Au1 Co3 Sb12 (space group R-3) by r²SCAN+rVV10 → mean atomic volume 24 Å³/atom
Pt1 Ru1 Ti1 Zn1 (space group F-43m) by r2SCAN → stiffness matrix element C11 329 GPa, stiffness matrix element C12 168 GPa, stiffness matrix element C44 119 GPa
Ca1 O6 Pd1 Pt2 (space group Cmmm) by r²SCAN shifted to the HSE06 gap → static refractive index n(0) 2.72, ε_inf 7.41, optical constant n at 589 nm 3.03, optical birefringence (λ → ∞) 0.108, birefringence Δn at 589 nm 0.266, direct-transition absorption onset at α = 1 × 10⁴ cm⁻¹ 2.24 eV
Al13 Au9 Ba4 (space group P-6m2) by r2SCAN → interband contribution to ε2 at 3 eV 11, interband contribution to ε2 at 5 eV 4.8